Simulation summary

Within r2SCAN, cubic yttrium platinum antimonide (F4̄3m, no. 216) is found to have a lattice thermal conductivity κ_a at 300 K from r2SCAN BTE calculations of 4.18 W m⁻¹ K⁻¹, a b-axis κ_l at T = 300 K obtained by solving the BTE with the r²SCAN functional of 4.18 W m⁻¹ K⁻¹, a c-axis phonon thermal conductivity κ_ph at T = 300 K (Boltzmann transport equation, r²SCAN meta-GGA) of 4.18 W m⁻¹ K⁻¹, a Λ_50 at 300 K (phonon BTE, r2SCAN) of 33.3 nm, an isotopically pure average lattice thermal conductivity at 300 K (r2SCAN, BTE) of 4.20 W m⁻¹ K⁻¹ and a 4-phonon to total scattering rate ratio for heat-carrying modes (phonon BTE, r2SCAN, 300 K) of 6.7 %. Within r2SCAN, triclinic Bi₃InTa₄O₁₆ (P1, no. 1) is found to have a lattice thermal conductivity κ_a at 300 K from r2SCAN BTE calculations of 1.83 W m⁻¹ K⁻¹, a b-axis κ_l at T = 300 K obtained by solving the BTE with the r²SCAN functional of 1.87 W m⁻¹ K⁻¹, a c-axis phonon thermal conductivity κ_ph at T = 300 K (Boltzmann transport equation, r²SCAN meta-GGA) of 1.57 W m⁻¹ K⁻¹, a Λ_50 at 300 K (phonon BTE, r2SCAN) of 12.5 nm, an isotopically pure average lattice thermal conductivity at 300 K (r2SCAN, BTE) of 1.75 W m⁻¹ K⁻¹ and a 4-phonon to total scattering rate ratio for heat-carrying modes (phonon BTE, r2SCAN, 300 K) of 13.0 %. tetragonal ZnSiBi₂ (I4̄2d, no. 122) was studied in r2SCAN+rVV10 (remark: without scattering by electrons; metallic, and in good metals electrons carry most of the heat; the lattice part leaves out scattering by electrons, so may be too high), where its lattice thermal conductivity κ_a at 300 K from r2SCAN BTE calculations equals 8.81 W m⁻¹ K⁻¹, its b-axis κ_l at T = 300 K obtained by solving the BTE with the r²SCAN functional equals 8.81 W m⁻¹ K⁻¹, its c-axis phonon thermal conductivity κ_ph at T = 300 K (Boltzmann transport equation, r²SCAN meta-GGA) equals 8.23 W m⁻¹ K⁻¹, its isotopically pure average lattice thermal conductivity at 300 K (r2SCAN, BTE) equals 8.72 W m⁻¹ K⁻¹ and its largest principal value of the r2SCAN BTE lattice thermal conductivity tensor at 300 K equals 8.81 W m⁻¹ K⁻¹. Within r2SCAN+rVV10, SrPb2O3 (Pnma) is found to have a lattice thermal conductivity κ_a at 300 K from r2SCAN BTE calculations of 6.28 W m⁻¹ K⁻¹, a b-axis κ_l at T = 300 K obtained by solving the BTE with the r²SCAN functional of 1.09 W m⁻¹ K⁻¹, a c-axis phonon thermal conductivity κ_ph at T = 300 K (Boltzmann transport equation, r²SCAN meta-GGA) of 3.07 W m⁻¹ K⁻¹, a Λ_50 at 300 K (phonon BTE, r2SCAN) of 44.4 nm, an isotopically pure average lattice thermal conductivity at 300 K (r2SCAN, BTE) of 3.50 W m⁻¹ K⁻¹ and a 4-phonon to total scattering rate ratio for heat-carrying modes (phonon BTE, r2SCAN, 300 K) of 8.2 %. Within r2SCAN+rVV10, rhombohedral ZnAlSbTe (R3m, no. 160) is found to have a lattice thermal conductivity κ_a at 300 K from r2SCAN BTE calculations of 16.90 W m⁻¹ K⁻¹, a b-axis κ_l at T = 300 K obtained by solving the BTE with the r²SCAN functional of 16.90 W m⁻¹ K⁻¹, a c-axis phonon thermal conductivity κ_ph at T = 300 K (Boltzmann transport equation, r²SCAN meta-GGA) of 15.71 W m⁻¹ K⁻¹, a Λ_50 at 300 K (phonon BTE, r2SCAN) of 100.5 nm, an isotopically pure average lattice thermal conductivity at 300 K (r2SCAN, BTE) of 17.10 W m⁻¹ K⁻¹ and a 4-phonon to total scattering rate ratio for heat-carrying modes (phonon BTE, r2SCAN, 300 K) of 15.8 %. Within r2SCAN, monoclinic Sr₄LaO(BO₃)₃ (Cm, no. 8) is found to have a lattice thermal conductivity κ_a at 300 K from r2SCAN BTE calculations of 1.13 W m⁻¹ K⁻¹, a b-axis κ_l at T = 300 K obtained by solving the BTE with the r²SCAN functional of 1.03 W m⁻¹ K⁻¹, a c-axis phonon thermal conductivity κ_ph at T = 300 K (Boltzmann transport equation, r²SCAN meta-GGA) of 1.37 W m⁻¹ K⁻¹, a Λ_50 at 300 K (phonon BTE, r2SCAN) of 3.4 nm, an isotopically pure average lattice thermal conductivity at 300 K (r2SCAN, BTE) of 1.20 W m⁻¹ K⁻¹ and a 4-phonon to total scattering rate ratio for heat-carrying modes (phonon BTE, r2SCAN, 300 K) of 34.0 %. orthorhombic silicon monotelluride (Cmc2₁, no. 36) was studied in r2SCAN+rVV10, where its lattice thermal conductivity κ_a at 300 K from r2SCAN BTE calculations equals 13.23 W m⁻¹ K⁻¹, its b-axis κ_l at T = 300 K obtained by solving the BTE with the r²SCAN functional equals 1.58 W m⁻¹ K⁻¹, its c-axis phonon thermal conductivity κ_ph at T = 300 K (Boltzmann transport equation, r²SCAN meta-GGA) equals 13.89 W m⁻¹ K⁻¹, its Λ_50 at 300 K (phonon BTE, r2SCAN) equals 27.7 nm, its isotopically pure average lattice thermal conductivity at 300 K (r2SCAN, BTE) equals 10.08 W m⁻¹ K⁻¹ and its 4-phonon to total scattering rate ratio for heat-carrying modes (phonon BTE, r2SCAN, 300 K) equals 9.7 %. triclinic CuGeF₆ (P1̄, no. 2) was studied in r2SCAN (remark: without scattering by spins), where its lattice thermal conductivity κ_a at 300 K from r2SCAN BTE calculations equals 5.30 W m⁻¹ K⁻¹, its b-axis κ_l at T = 300 K obtained by solving the BTE with the r²SCAN functional equals 4.20 W m⁻¹ K⁻¹, its c-axis phonon thermal conductivity κ_ph at T = 300 K (Boltzmann transport equation, r²SCAN meta-GGA) equals 4.99 W m⁻¹ K⁻¹, its isotopically pure average lattice thermal conductivity at 300 K (r2SCAN, BTE) equals 5.15 W m⁻¹ K⁻¹ and its largest principal value of the r2SCAN BTE lattice thermal conductivity tensor at 300 K equals 6.80 W m⁻¹ K⁻¹.